Calculated properties

We ran r2SCAN+D3(BJ) on MoSeS in C2/m (+1% biaxial strain in the (100) plane) (remark: doubtful) and found that its electron band mass is 0.66 m_e.
When GeSiN$_{2}$O in Cc (+1.5% isotropic strain within the (001) plane) is calculated with GGA-PBE, the electron band mass is 0.41 m_e.
We ran LDA on Cd$_{2}$Zn$_{3}$SeTe$_{4}$ in R3m (ε = -2.4% along [1-100], all other strain components zero) and found that its electron band mass is 0.07 m_e.
When BaSc2HfO6 in R32 is calculated with GGA-PBE, the electron band mass is 0.50 m_e.
We ran GLLB-SC on PbGa$_{2}$O$_{4}$ in Cc (+1.5% biaxial strain in (001), no Poisson relaxation) (remark: doubtful) and found that its electron band mass is 0.84 m_e.
We ran BLYP+D3 on In$_{3}$Al$_{5}$Sb$_{8}$ in Cm and found that its electron band mass is 0.06 m_e.
We ran LDA on W2Mo2S7Se in Pm (-1.5% biaxial strain in the (001) plane, other dimensions held) (remark: doubtful: the k-points may have missed a band edge, or a crossing of bands) and found that its electron band mass is 0.48 m_e.
When GeSi$_{2}$N$_{4}$ in Cc is calculated with GFN1-xTB (tight binding), the electron band mass is 0.70 m_e.
We ran GGA-PBE on HfZrO$_{4}$ in R-3m and found that its electron band mass is 0.91 m_e.
We ran r²SCAN on α-AgSbS2 in C2/c (+1.5% uniaxial strain along [001], other dimensions held) and found that its electron band mass is 0.64 m_e.
We ran GGA-PBE on Ag2TaNbO6 in R3 and found that its electron band mass is 0.71 m_e.
We ran r²SCAN on Al$_{2}$AsSb in P3m1 and found that its electron band mass is 0.12 m_e.